Simulation summary

Formula; Space group; Functional; CBM effective mass [m_e]
ZnGa₂SnN₄; I-4, no. 82; DFT-r2SCAN; 0.12